Simulation summary

- ZrIr7 (Fm-3m), neutral Ir vacancy (next to 12 Ir), 32-atom cell: DFT-PBEsol density of states within about 0.4 eV of the Fermi level 0.741 states/eV per atom
- AgAl6 (R-3m), neutral native aluminum interstitial, 28-site supercell: MS0 density of states within about 0.4 eV of the Fermi level 0.318 states/eV per atom